Calculated properties

According to r²SCAN, the crystalline TaAlC₂–amorphous HfO₂ interface, with 4.5 O/nm² at the interface (remark: a learned potential made the glass) has a work function of the separated electrode of 5.279 eV.
According to r²SCAN, the largely disordered AlCd–amorphous HfO₂ interface (remark: a learned potential made the glass) has a work function of the separated electrode of 4.135 eV and a work of adhesion W_ad for rigid separation of 1.632 J/m2.
According to r²SCAN, the crystalline PtW–amorphous HfO₂ interface, with 2 O/nm² at the interface (remark: a learned potential made the glass) has a work function of the separated electrode of 5.421 eV and a work of adhesion W_ad for rigid separation of 2.862 J/m2.
According to r²SCAN, crystalline HfMoC2 on amorphous Al2O3 (remark: a learned potential made the glass) has a work function of the separated electrode of 3.537 eV and a work of adhesion W_ad for rigid separation of 1.506 J/m2.
According to r²SCAN, crystalline RuTi on amorphous Al2O3 with 7 O/nm² between them (remark: a learned potential made the glass) has a work function of the separated electrode of 4.594 eV and a work of adhesion W_ad for rigid separation of 2.888 J/m2.
According to r²SCAN, the crystalline Nb₃Zn–amorphous ZrO₂ interface (remark: a learned potential made the glass) has a work function of the separated electrode of 4.201 eV and a work of adhesion W_ad for rigid separation of 3.182 J/m2.
At the r²SCAN level, the CrMn–amorphous Al₂O₃ interface (remark: a learned potential made the glass) shows a work function of the separated electrode of 4.042 eV and a work of adhesion W_ad for rigid separation of 2.630 J/m2.
At the r²SCAN level, crystalline W3MoC4 on amorphous Al2O3 with 4.5 O/nm² between them (remark: a learned potential made the glass) shows a work function of the separated electrode of 6.084 eV.
At the r²SCAN level, the crystalline Zr₃HfN₄–amorphous HfO₂ interface (remark: a learned potential made the glass) shows a work function of the separated electrode of 2.256 eV and a work of adhesion W_ad for rigid separation of 2.208 J/m2.
At the r²SCAN level, the crystalline TaTiN₂–amorphous ZrO₂ interface (remark: a learned potential made the glass) shows a work function of the separated electrode of 2.879 eV and a work of adhesion W_ad for rigid separation of 2.390 J/m2.
At the r²SCAN level, the crystalline TaZrN₂–amorphous ZrO₂ interface (remark: a learned potential made the glass) shows a work function of the separated electrode of 4.167 eV and a work of adhesion W_ad for rigid separation of 1.154 J/m2.
At the r²SCAN level, the crystalline Pd–amorphous HfO₂ interface, with 7 O/nm² at the interface (remark: a learned potential made the glass) shows a work function of the separated electrode of 6.337 eV and a work of adhesion W_ad for rigid separation of 1.551 J/m2.
According to r²SCAN, the crystalline HfZr–amorphous HfO₂ interface, with 4.5 O/nm² at the interface (remark: a learned potential made the glass) has a work function of the separated electrode of 3.897 eV and a work of adhesion W_ad for rigid separation of 3.332 J/m2.
According to r²SCAN, the Ir₃Hf–amorphous ZrO₂ interface (remark: a learned potential made the glass) has a work function of the separated electrode of 4.087 eV and a work of adhesion W_ad for rigid separation of 3.141 J/m2.
According to r²SCAN, the largely disordered TaY–amorphous Al₂O₃ interface, with 7 O/nm² at the interface (remark: a learned potential made the glass) has a work function of the separated electrode of 3.090 eV.
According to r²SCAN, Pb3Zr on amorphous HfO2 (remark: a learned potential made the glass) has a work function of the separated electrode of 3.688 eV and a work of adhesion W_ad for rigid separation of 0.892 J/m2.
At the r²SCAN level, the crystalline Cu₃Pd–amorphous Al₂O₃ interface, with 4.5 O/nm² at the interface (remark: a learned potential made the glass) shows a work function of the separated electrode of 5.961 eV and a work of adhesion W_ad for rigid separation of 2.174 J/m2.
At the r²SCAN level, the crystalline Mo₃AlN₄–amorphous Al₂O₃ interface, with 4.5 O/nm² at the interface (remark: a learned potential made the glass) shows a work function of the separated electrode of 5.604 eV.
At the r²SCAN level, the largely disordered Zr₃Pt–amorphous Al₂O₃ interface, with 4.5 O/nm² at the interface (remark: a learned potential made the glass) shows a work function of the separated electrode of 3.566 eV.
According to r²SCAN, Pt3Ta on amorphous Al2O3 (remark: a learned potential made the glass) has a work function of the separated electrode of 4.785 eV and a work of adhesion W_ad for rigid separation of 1.622 J/m2.
At the r²SCAN level, the V₃Nb–amorphous ZrO₂ interface (remark: a learned potential made the glass) shows a work function of the separated electrode of 3.840 eV and a work of adhesion W_ad for rigid separation of 3.603 J/m2.
According to r²SCAN, the Ir₃Sr–amorphous HfO₂ interface (remark: a learned potential made the glass) has a work function of the separated electrode of 2.561 eV and a work of adhesion W_ad for rigid separation of 2.302 J/m2.
At the r²SCAN level, the Zr₃Lu–amorphous HfO₂ interface (remark: a learned potential made the glass) shows a work function of the separated electrode of 3.182 eV and a work of adhesion W_ad for rigid separation of 4.075 J/m2.
According to r²SCAN, crystalline Nb3TiN4 on amorphous HfSiO4 (remark: a learned potential made the glass) has a work function of the separated electrode of 2.835 eV and a work of adhesion W_ad for rigid separation of 1.400 J/m2.